Simulation summary

We ran MACE-MPA-0 (machine-learned potential) on a (100)-oriented surface of TiVS3 [No. 11] (11.4 Å thin film) and found that its surface energy is 0.76 J/m2.
We ran r2SCAN on C_i (q = 0) in Hf2Pt9Pd [No. 123] (calculated in a cell of 24 atoms) (remark: doubtful) and found that its density of states within about 0.4 eV of the Fermi level is 0.521 states/eV per atom.
When a (010)-oriented surface of HfO2 [No. 31] (10.2 Å thin film) is calculated with r²SCAN-L, the ionization energy is 7.78 eV.
We ran LDA on Va_N (q = 0) (next to 1 S and 1 V) in VS2N3Cl2 [No. 2] (32 atoms per supercell, pure elements as reference) and found that its formation energy is 0.67 eV.
We ran PBEsol on BaGa2B2O7 [R32] and found that its formation energy is -2.40 eV/atom.
When As substituting for Si in BaRh4Si4 [I4/m] (1 in 12) is calculated with PBEsol, the substitution energy is 0.72 eV.
We ran r²SCAN+SOC on a (110)-oriented surface of HfTiAuCu [No. 99] (11.6 Å thin film) and found that its density of states within about 0.2 eV of the Fermi level is 0.656 states/eV per atom.
We ran LDA on Zr substituting for Nb in cubic perovskite BaNbO3 [Pm-3m] (25% Zr) and found that its density of states within about 0.4 eV of the Fermi level is 0.249 states/eV per atom.
We ran Stillinger-Weber (force field) on ordered HgSe0.75S0.25 [No. 8] and found that its bulk modulus is 55 GPa.
When Hf_Sc in rock salt ScS [No. 225] (1 of 16 replaced) is calculated with r2SCAN, the substitution energy is 1.66 eV.
When a (100)-oriented surface of Cr3Rh4 [No. 139] (3.9 Å thin film) is calculated with PET-OMat-S (machine-learned potential), the surface energy is 2.42 J/m2.
We ran r2SCAN on Pb4Se3Te [Imm2] and found that its volume is 31.1 Å³/atom.
We ran PBEsol on the (100) surface of In2AlAs3 [C2] (18.9 Å film) and found that its electron affinity is 4.27 eV.
When Hf_Ca in CaTi2O4 [No. 63] (1 of 6 replaced) is calculated with HSE06, the substitution energy is 1.91 eV.
When a sheet of Te2Se [R3m] (1 layer) is calculated with HSE06+D3(BJ), the mean electron effective mass is 0.11 m_e.
We ran r2SCAN on As_Si (8-fold site) in Nb5Si4 [No. 193] (1 of 16 replaced) and found that its density of states within about 0.4 eV of the Fermi level is 0.523 states/eV per atom.
When Vac_Se (q = 0) (site 1 of 3) in Y6BiSe5 [No. 12] (calculated in a cell of 36 atoms) is calculated with LDA, the density of states within about 0.4 eV of the Fermi level is 0.499 states/eV per atom.
We ran PBEsol on a (101)-oriented surface of V3Mo2Rh [No. 123] (8.6 Å thin film) and found that its surface energy is 3.07 J/m2.
When a (11-20)-oriented surface of Ca2SnTe3 [No. 164] (11.1 Å thin film) is calculated with HISS, the electron affinity is 3.12 eV.
When Au_Pd (next to 12 Pd) in TiPd7 [No. 12] (1 of 28 replaced) is calculated with HSE06, the density of states within about 0.4 eV of the Fermi level is 0.473 states/eV per atom.
We ran HSE06 on the (001) surface of NiAl12 [Im-3] (11.2 Å film) and found that its work function is 4.10 eV.
We ran vdW-DF2 on CoNiCuAl2 [P3m1] and found that its density of states within about 0.2 eV of the Fermi level is 0.606 states/eV per atom.
When a (110)-oriented surface of Hf2ZrC3 [No. 139] (9.3 Å thin film) is calculated with rMS-RPBEl (remark: doubtful: it includes the strain energy of another functional's geometry), the surface energy is 1.67 J/m2.
We ran SOGGA on W_Ti in TiS [No. 187] (1 of 18 replaced) and found that its density of states within about 0.4 eV of the Fermi level is 0.384 states/eV per atom.
We ran PBEsol on Ga2Al2S2Te3Se [No. 1] and found that its longitudinal speed of sound in a polycrystal is 3.397 km/s, its transverse speed of sound in a polycrystal is 2.017 km/s and its elastic Debye temperature is 221.4 K.
When Ba2PN3 [No. 63] is calculated with r2SCAN (remark: doubtful), the mean electron effective mass is 0.56 m_e.
When Ta3Nb2Ge [Cmmm] is calculated with PET-OMat-S (machine-learned potential), the shear modulus (Hill average) is 53.67 GPa, the Young's modulus (Hill average) is 146.1 GPa, the highest zone-centre vibration of the computed cell is 213.5 cm⁻¹, the energy of mixing from Nb5Ge and Ta5Ge in the Cmmm structure is 0.783 meV/atom, the Poisson's ratio (Hill average) is 0.361 and the longitudinal speed of sound in a polycrystal is 4.439 km/s.
When NbWS3Se [No. 11] is calculated with PBEsol+DMFT, the largest lasting moment of a d shell in the paramagnet is 0.130 μB, the largest instantaneous moment of a d shell is 1.686 μB and the mass enhancement of the quasiparticles is 1.057.
We ran r2SCAN on Pd3Cu4 [R-3] (remark: doubtful) and found that its density of states within about 0.4 eV of the Fermi level is 0.460 states/eV per atom.
When Zn_In (site 1 of 3) in In6GaSb7 [No. 12] (1 of 18 replaced) is calculated with HISS, the density of states within about 0.4 eV of the Fermi level is 0.482 states/eV per atom.
When TiVWCo9 [No. 160] is calculated with PBEsol, the density of states within about 0.4 eV of the Fermi level is 1.108 states/eV per atom.
We ran r2SCAN on Sr_Y in rock salt YN [No. 225] (6.25% Sr-doped) and found that its lattice constant a is 4.919 Å, its mean distance from the doped site to its 6 nearest neighbours is 2.568 Å and its change in volume per atom is 1.421 %.